[optB88-vdW//rev-vdW-DF2] reaction HfH(cyclo[CCHCHCHCH])(NH)Cl* → Hf(cyclo[CCHCHCHCH])(NH)Cl* + H* on Hf/N-terminated HfN(100) (remark: the same calculation in rev-vdW-DF2 missed its lab check): activation barrier from the adsorbed reactant = 0.69 eV
[HSE06+D3(BJ)] S replacing O near the interface of amorphous HfO2 on a single MoS2 layer, 5.5 Å into the amorphous HfO2 from interface 2, at a site bonded to 3 Hf (remark: one site in one model; a metastable level; this method missed its lab check; includes rebonding): vertical level above valence band of monolayer MoS2 (charge 0 to +1) = 0.07 eV, relaxation energy after the vertical transition (charge 0 to +1) = 1.08 eV, mass-weighted displacement ΔQ between the charge states (+1/0) = 6.3 amu^½ Å
[HSE06 hybrid DFT] diamond cubic Si in Fd-3m, S on Si's site next to interstitial C, in its lowest form at each charge: lowest principal value of the elastic dipole (positive if it expands the crystal) (charge +1, Fermi level at the valence band top) = -3.9 eV, middle principal value of the elastic dipole (positive if it expands the crystal) (charge +1, Fermi level at the valence band top) = 1.0 eV, highest principal value of the elastic dipole (positive if it expands the crystal) (charge +1, Fermi level at the valence band top) = 14.1 eV
[r²SCAN ΔSCF] amorphous In-Ga-Zn oxide (In:Ga:Zn = 2:1:3), random atom, defect-free (remark: not checked against measurements; a learned potential made the glass): core-level Zn 2p binding-energy shift (relative to its element's mean in the defect-free film, mean over 14 sites) = 0.11 eV, core-level Zn 2p binding-energy shift (relative to its element's mean in the defect-free film, lowest of 14 sites) = -0.30 eV, core-level Zn 2p binding-energy shift (relative to its element's mean in the defect-free film, highest of 14 sites) = 0.87 eV, scatter (1σ) of the core-level Zn 2p binding-energy shift (over 14 sites) = 0.29 eV, core-level Zn 2p binding-energy shift (relative to its element's mean in the defect-free film, mean over the 11 sites where it's bonded to 4 O) = 0.16 eV, core-level Zn 2p binding-energy shift (relative to its element's mean in the defect-free film, mean over the 3 sites where it's bonded to 5 O) = -0.10 eV
[r2SCAN meta-GGA] SnS-type PbGeSSe monolayer in which Ge and S sit on the upper side and Pb and Se on the lower side, in a form with no polar shift, on the polar form's lattice (remark: not checked against measurements): energy relative to the polar form = 534.85 meV per 4-atom cell
[GGA-PBEsol] wz-AlN:Zn,Sn with 25% Zn and 25% Sn as percentages of all cation sites, stress-free, one quasi-random Al24Zn12Sn12N48 cell, lowest unconstrained path found for polarization reversal in 48 formula units (remark: not checked against measurements): switching barrier = 87.8 meV per formula unit
[BEEF-vdW on rev-vdW-DF2 geometries] bare (111)-oriented rhodium surface, ordered monolayer of the phosphonic acid C11H26NO3P (R-PO(OH)2 → RPO3H* + ½ H2, R = 11-aminoundecyl) (remark: not checked against measurements; a small difference, which magnifies errors): reaction energy per added molecule (on going from 3.22 to 4.02 per nm², negative if favourable) = -0.6 eV, reaction energy per added molecule (on going from 4.02 to 4.60 per nm², negative if favourable) = -3.0 eV
[r²SCAN+rVV10 with HSE06 band edges] stibnite Sb2S3 in Pnma, No. 62, As on the Sb site (As_Sb), on the 4c site with 5 S neighbours at a mean 2.70 Å, with the pure elements as reservoirs (remark: not checked against measurements): formation energy with Fermi level in mid gap = 0.48 eV, most stable charge with Fermi level in mid gap = 0.00 e
[LC-ωPBE-D3(BJ)/SMD//B3LYP-D4 with no outer waters] aqueous conversion of [Ge(C2H4O2)(OH)(H2O)]⁺ (distorted trigonal pyramidal, singlet, ligand bound by 1 carboxyl O, protonated at carboxyl O) to [Ge(C2H4O2)(OH)(H2O)2]⁺ (seesaw, singlet, ligand bound by 1 carboxyl O, protonated at carboxyl O), balanced by liquid water; ligand, in any protonation state: acetate (remark: not checked against measurements): standard Gibbs energy change at 25 °C = 16.3 kJ/mol
[r2SCAN meta-GGA] a-In–Ga–Zn–O with cation ratio In:Ga:Zn = 2:1:2, Ga atom (bonded to 4 O; to 5 O without the defect; 2.21 Å from the defect) at an O vacancy (charge 0; the missing O was bonded to 2 In and 2 Ga; nearest metals In at 1.9 Å, Ga at 2.1 Å, Ga at 2.2 Å, In at 2.4 Å and Zn at 2.9 Å) (remark: not checked against measurements; a learned potential made the glass; it may ionize in a larger cell; with the core hole its sign may differ): initial-state Ga 1s binding-energy shift (relative to its element's mean in the defect-free film) = 0.36 eV, initial-state Ga 1s binding-energy shift (relative to the same atom without the defect) = 0.29 eV
[r²SCAN-D4/SMD//B3LYP-D4] W–O bond cleavage in WO2(OH)-OWO2OH (a cluster model of WO3) by F⁻ in aqueous solution, 1 further explicit water, etchant at 1 mol/L, a path on which the metal first binds the new group (remark: this method missed its lab check; rough, as its top isn't a saddle; the metal has fewer neighbors than in many solids, so may react far more easily than its film; the metal may hold too few waters; with so few waters the barrier may be far off; ωB97M-V's barriers on metals are below measured ones; forms with a further bridge, which can be much lower, were left out): Gibbs energy barrier at 25 °C (largest rise from the reactants or any minimum reached first) = 33.8 kJ/mol, log10 of the Eyring rate per bond in s⁻¹ (25 °C, 1 mol/L of etchant) = 6.9
[rev-vdW-DF2] H2 adsorbed on Si-terminated tetragonal WSi2(112) precovered with 14.5 Si per nm², 1.24 nm² cell (remark: the surface itself rearranges; the layer rearranges into a lower form than its reference; an adsorbed state may be short-lived; the search may have missed a lower arrangement of the layer): net Bader charge on the adsorbate = -0.01 e, work function change on adsorption = 0.04 eV, highest harmonic wavenumber of the adsorbate = 4262 cm-1
[HSE06 hybrid DFT] Ge dangling bond with mixed back-bonding (two Si, one Ge) near SiO2-covered relaxed Si0.75Ge0.25(001), 0.9 Å into the Si0.75Ge0.25 from interface 1, total charge 0, reaction: Ge• + HCl → Ge-Cl + H (remark: one path at one site in one model; the released atom ends up bonded, not free; an end point may not be fully relaxed; the climb out of an intermediate well exceeds this barrier; more than one step, with one saddle converged; the path dips below its start; not checked against measurements): forward barrier = 0.44 eV
[DD-PBE0 on HSE06 geometries] hexagonal La2O3 in P-3m1, No. 164, Ge on the La site neighboring H at an interstitial site (Ge_La–H_i), charge +1, spin 1/2, about Cs symmetry, nucleus: La with 7 O at 2.34 to 2.68 Å, 3.46 Å from the atom with the most spin, mean of 2 alike (remark: this charge is never the stable one; the isotropic part lacks core polarization): isotropic ¹³⁹La hyperfine coupling a = 17.1 MHz, axial ¹³⁹La hyperfine coupling b (A∥ = a + 2b) = 0.87 MHz
[collision-limit rate theory on ωB97M-V//ωB97X-D3(BJ)] gas-phase proton-transfer reaction HfF4 + CH3SH → Hf(CH3S)F3 + HF (remark: this method missed its lab check on rates; no saddle was found, and the real rate may be far lower): log10 of an upper bound on the reaction probability per collision (100 °C, high-pressure limit) = -13.6, log10 of an upper bound on the reaction probability per collision (200 °C, high-pressure limit) = -10.8, log10 of an upper bound on the reaction probability per collision (300 °C, high-pressure limit) = -9.0, log10 of an upper bound on the reaction probability per collision (400 °C, high-pressure limit) = -7.7
[r2SCAN meta-GGA] an O vacancy with 2 N in place of 2 O beside it near the interface of amorphous SiO2 on amorphous InGaZnO4, 1.3 Å into the amorphous InGaZnO4 from interface 1 (remark: one site in one model; the glass itself may hold the carrier; the defect moves or rebonds away from this site; includes a wider rearrangement of the stack; an unsure charge correction; the same calculation in HSE06 missed its lab check): transition level above valence band of amorphous InGaZnO4 (+6/+5) = 0.95 eV, transition level above valence band of amorphous InGaZnO4 (+6/+3) = 0.56 eV, transition level above valence band of amorphous InGaZnO4 (+5/+2) = 0.46 eV
[transition-state theory with Eckart tunneling on PW6B95-D3(BJ)//ωB97X-D3(BJ)] gas-phase proton-transfer reaction BBr3 + (CH3)2NNH2 → BBr2NHN(CH3)2 + HBr (remark: the same calculation in ωB97M-V missed its lab check on rates; overstated, as the saddle lies below the reactants): log10 of the rate constant in cm³ molecule⁻¹ s⁻¹ (100 °C, high-pressure limit) = -14.9, log10 of the rate constant in cm³ molecule⁻¹ s⁻¹ (200 °C, high-pressure limit) = -15.0, log10 of the rate constant in cm³ molecule⁻¹ s⁻¹ (300 °C, high-pressure limit) = -15.0, log10 of the rate constant in cm³ molecule⁻¹ s⁻¹ (400 °C, high-pressure limit) = -15.1
[rev-vdW-DF2] α-cristobalite SiO2(101) with a single-silanol density of 4.9 nm⁻², band of the C-H stretch of CH2 bonded to two C (the lower in wavenumber of 2 such; one mode per cell) at the reacting site after the step Ru(chd)(CO)3 → Ru(chd)(CO)2* + CO (chd = 1,3-cyclohexadiene), 1.6 nm² cell (remark: such values missed their lab check in r2SCAN+rVV10; the product may have lower forms): harmonic wavenumber = 2904 cm-1
[HISS] an As dangling bond (backed by one As, one Ga and one In) near the interface of Al2O3 on As-terminated In0.5Ga0.5As(001), 1.4 Å into the In0.5Ga0.5As from interface 2, the lower As-terminated (001) face of In0.5Ga0.5As against Al2O3, total charge 0, reaction: As-H → H in one of that atom's back bonds (remark: one path at one site in one model; the bonds that change differ from those named; not checked against measurements): energy of the transition state relative to the neutral passivated site alone = 1.19 eV, energy of the final state relative to the neutral passivated site alone = -0.48 eV
[RPBE ΔSCF on r²SCAN+rVV10 geometries] bare Cu(111), surface Cu atom (bonded to H and 9 Cu; level with the adsorbate-free surface's top heavy atom; one of 3 alike) beside the adsorbed product of the step SiHMe3 → SiMe3* + H*, coverage 1.14 per nm² (remark: its lab check passed, but had no case like this; the product may have lower forms): core-level Cu 2p3/2 binding energy (from the Fermi level, calibrated to one measured line) = 932.73 eV, core-level Cu 2p3/2 binding-energy shift (relative to the substrate's own line) = -0.08 eV
[DFT-LDA] Hf0.5Zr0.5O2 (polar orthorhombic Pca2₁) doped with Ga on 12.5% of the cation sublattice and charge-balanced by vacancies on 3.12% of O sites, clamped to the polar phase's (001) plane at 0% biaxial strain, in its own lowest orientation, one quasi-random Hf14Zr14Ga4O62 cell (remark: not checked against measurements): shortest edge of the pseudocubic cell = 4.975 Å, middle edge of the pseudocubic cell = 5.013 Å, longest edge of the pseudocubic cell = 5.192 Å
[HSE06 hybrid DFT] monoclinic ZrO2, vanadium on the Zr site, charge +2, spin 1/2, about C1 symmetry, nucleus: O with 4 Zr at 2.15 to 2.30 Å, 2.54 Å from the atom with the most spin (remark: a lower, rearranged state exists): net p spin on the atom (in its PAW sphere) = 0.017 electrons
[rev-vdW-DF2] CH3CHO_ads on nickel (111): shortest bond from adsorbate C to surface Ni = 1.97 Å, shortest bond from adsorbate O to surface Ni = 1.98 Å, longest C-H bond length within the adsorbate = 1.11 Å, C-C bond length within the adsorbate = 1.51 Å, C-O bond length within the adsorbate = 1.38 Å
[r²SCAN+rVV10] tetragonal (P4mm) BaTiO3(001) sandwiched between short-circuited Al(001) electrodes, 17 cation planes thick, ending in BaO, fcc Al strained to fit the film, started as one domain, polarity named as it started (remark: not checked against measurements; the film split into two opposed domains, so its polarization and field are only means; an electrode reconstructed; sensitive to spin; carriers spilled into the film in r2SCAN+rVV10, so barriers and fields reflect a pinned band edge, not the interface; rough, as the potential in the film isn't linear): out-of-plane electric field in the film (negative if it opposes the polarization) = 0.0 MV/cm